Simulation summary

Calculations on a neutral tantalum interstitial in TaNb$_{2}$WSe$_{8}$ in #25 (24 atoms/cell) with vdW-DF-cx yield an electronic density of states near the Fermi level (within about 0.4 eV) of 0.301 states/eV per atom.

Calculations on Ba3CaIr2O9 in P-3m1 with hybrid DFT (HSE06) yield a spin polarisation of the electronic states near the Fermi level of -99.98 % and a largest local magnetic moment (spin contribution) of 0.994 μB.

Calculations on Ge substituting for Si in beta-ZrSi in Cmcm (1 in 12) with vdW-DF2 yield an electronic density of states near the Fermi level (within about 0.4 eV) of 0.353 states/eV per atom.

With hybrid DFT (HSE06), we obtain for a (0 1 0)-oriented surface of In$_{2}$ZrTe$_{3}$ in #12 (12.8 Å slab) a calculated electronic band gap of 0.46 eV.

With hybrid DFT (HSE06), we obtain for a substitutional silver impurity at the copper site in Cu$_{2}$InFeSe$_{4}$ in #121 (substituted fraction x = 1/8) a total magnetic moment per cell of 19.99 μB and a largest local magnetic moment (spin contribution) of 3.817 μB.

With hybrid DFT (HSE06), we obtain for a neutral beryllium-site vacancy (12-fold site) in Be$_{12}$W in #139 (52 atoms/cell) an electronic density of states near the Fermi level (within about 0.4 eV) of 0.121 states/eV per atom.

With WC, we obtain for a substitutional chlorine impurity at the oxygen site (site 3 of 3) in tricalcium silicate (Ca$_{3}$SiO$_{5}$) in #186 (substituted fraction x = 1/20) a total magnetic moment per cell of 1 μB and a largest local magnetic moment (spin contribution) of 0.409 μB.

Calculations on a (0 1 0)-oriented surface of LiMgCl$_{2}$Br in #11 (9.4 Å slab) with r2SCAN+D3(BJ) yield an electron affinity of 1.86 eV.

With DFT (PBEsol), we obtain for a substitutional cadmium impurity at the gallium site (site 6 of 8) in Ga$_{4}$P$_{3}$As in #160 (substituted fraction x = 1/24) an energy of substitution of 1.39 eV.

With hybrid DFT (HSE06), we obtain for As substituting for Se in La2OSeF2 in R-3m (1 in 6) a calculated largest energy gap near the Fermi level of 1.777 eV, a calculated electronic gap between occupied and empty levels of 0.776 eV, a total magnetic moment per cell of 1 μB and a largest local magnetic moment (spin contribution) of 0.626 μB.

Calculations on Pt$_{8}$ZnIn$_{5}$Ga$_{2}$ in #38 with DFT (r2SCAN) yield a mean nearest-neighbour (NN) distance of indium for a coordination number of 12 of 2.938 Å.

With N12, we obtain for a neutral aluminum interstitial in Y$_{2}$Ni$_{3}$AlSi$_{4}$ in #115 (relative to the pure elements, supercell of 30 atoms) (remark: doubtful: it includes the strain energy of another functional's geometry) a formation energy of 2.73 eV.

With DFT (PBEsol), we obtain for the (11-20) surface of CaSn2 in R-3m (8.8 Å film) an electronic density of states near the Fermi level (within about 0.2 eV) of 0.640 states/eV per atom.

With DFT (r2SCAN), we obtain for a (1 1 0)-oriented surface of Zr$_{5}$Ru$_{4}$Cu in #123 (6.8 Å slab) an electronic density of states near the Fermi level (within about 0.2 eV) of 0.758 states/eV per atom.

With hybrid DFT (HSE06), we obtain for a (11$\bar{2}$0)-oriented surface of BaSrO$_{2}$ in #187 (7.3 Å slab) a valence band maximum below the vacuum level of 2.69 eV.

Calculations on a sheet of AgSeO3 in P21/m (1 layer) with r2SCAN+rVV10 yield a cleavage energy E$_{cl}$ of 0.62 J/m2.

With hybrid DFT (HSE06), we obtain for a sheet of PtTeCl2 in P-1 (2 layers) a valence band maximum below the vacuum level of 7.51 eV.

Calculations on a (1 0 1)-oriented surface of Sc$_{2}$O in #141 (11.9 Å slab) with HSE12s yield a calculated electronic band gap of 0.00 eV.

Calculations on a substitutional bromine impurity at the sulfur site (site 4 of 8) in WMo$_{4}$S$_{8}$Se$_{2}$ in #8 (substituted fraction x = 1/24) with r2SCAN+rVV10 yield an energy of substitution of 1.53 eV.

Calculations on Y$_{4}$Ru$_{6}$SiGe$_{9}$ in #1 (middle one of the dopant pairs) with hybrid DFT (HSE06) (remark: doubtful: it includes the strain energy of another functional's geometry) yield a pair interaction energy E$_{int}$ (negative values indicate attraction) of -0.057 eV.

With hybrid DFT (HSE06), we obtain for a substitutional lutetium impurity at the chromium site in MoSi2-type Cr$_{2}$Al (substituted fraction x = 1/18) an electronic density of states near the Fermi level (within about 0.4 eV) of 0.446 states/eV per atom.

Calculations on a neutral hafnium-site vacancy in HfTa$_{3}$Si$_{2}$ in #42 (relative to the pure elements, supercell of 36 atoms) with hybrid DFT (HSE06) (remark: doubtful: it includes the strain energy of another functional's geometry) yield a formation energy of 3.72 eV.

Calculations on Ca substituting for La in LaScZn2 in P4/mmm (1 in 8) with r2SCAN+D3(BJ)-ATM yield an electronic density of states near the Fermi level (within about 0.4 eV) of 0.814 states/eV per atom.

Calculations on magnesium bismuthide (Mg$_{3}$Bi$_{2}$) in #167 with MS-PBEl (remark: doubtful: it includes the strain energy of another functional's geometry) yield a formation enthalpy of -0.18 eV atom⁻¹. In experiments on Mg3Bi2 (P-3m1), the formation enthalpy is -36.5 kcal/mol, or -0.317 eV/atom.